2H-AlN, lithium-hafnium pair (Li(Al)–Hf(Al)), charge +1, spin 1, about Cs symmetry / PBEsol on HSE06 geometries / spin population summed over all Al atoms: 0.04 electrons / spin population summed over all Hf atoms: 0.01 electrons / spin population summed over all Li atoms: 0.07 electrons / spin population summed over all N atoms: 1.89 electrons
α-Al2O3 (R-3c), hydrogen-zinc pair (H(i)–Zn(Al)), charge -1, spin 1/2, about C3 symmetry / PBEsol on HSE06 geometries (remark: this charge is never the stable one) / spin population summed over all Al atoms: 0.02 electrons / spin population summed over all H atoms: 0.57 electrons / spin population summed over all O atoms: 0.37 electrons / spin population summed over all Zn atoms: 0.04 electrons